Calculated properties

## GaVSe4 [P-1]
r2SCAN results
remark: doubtful: this method may have relaxed the cell to another structure than the given one
DOS near EF (about ±0.4 eV): 0.289 states/eV per atom
spin polarization near EF: 39.81 %
largest local spin magnetic moment μ_spin: 1.735 μ_B
relative energy vs. Pnc2 ordering: -53.24 meV per atom

## Al2CoNi2MnTi2 [#115]
PET-OMat-S (machine-learned potential) results
softest optical mode frequency at q = 0 (negative if unstable): 150.3 1/cm